DFT results

At the PBEsol on r2SCAN+rVV10 geometries level, a vacuum-separated ZrO₂ (110) slab containing 8 cation layers and constructed from the monoclinic structure (space group P21/c) (1 NH₃ adsorbed on each surface per 39 Å² cell) (remark: not checked against measurements) shows a surface energy σ (mean of both faces, relative to the crystal and free NH3 at 0 K) of 0.80 J/m^2, a ΔE vs. bulk m-phase (P21/c) and free NH₃ at 0 K of 239.3 meV per cation and a reaction energy per NH₃ taken up by the bare film (negative if exothermic) of -1.387 eV.

At the PBEsol on r2SCAN+rVV10 geometries level, a freestanding Hf₀.₅Zr₀.₅O₂ membrane with (100) faces and 6 cation layers, derived from the antipolar orthorhombic Pbca polymorph (Miller indices referred to a 10.0 × 5.2 × 5.1 Å cell, alternating Hf and Zr planes, 2 H₂O adsorbed per 27 Å² cell on each surface) (remark: the same calculation in r2SCAN+rVV10 missed its lab check) shows a surface energy σ (mean of both faces, relative to the crystal and free H2O at 0 K) of -0.15 J/m^2 and a reaction energy per H₂O taken up by the bare film (negative if exothermic) of -1.640 eV.

At the r2SCAN on r2SCAN+rVV10 geometries level, a vacuum-separated HfO₂ (1̄01) slab containing 10 cation layers and constructed from the monoclinic structure (space group P21/c) (bare surfaces) (remark: not checked against measurements) shows a surface energy σ (mean of both faces) of 1.61 J/m^2, a relative energy ΔE referenced to monoclinic P21/c bulk of 349.7 meV per cation and an absolute value of the vacuum-level discontinuity across the film of 0.01 eV.